Task: estimate the ωB97X-D3(BJ) result for gaseous SO2(OH)⁻ (singlet, anion of: hydroxodioxosulfur).
Answer: shortest S-O distance (center to ligand) 1.475 Å, longest S-O distance (center to ligand) 1.723 Å, smallest O-S-O angle 99 degrees and largest O-S-O angle 112 degrees

Task: estimate the ωB97X-D3(BJ) result for gaseous SO(OH)⁺ (singlet, cation of: hydroxooxosulfur).
Answer: shortest S-O distance (center to ligand) 1.405 Å, longest S-O distance (center to ligand) 1.521 Å and O-S-O angle 115 degrees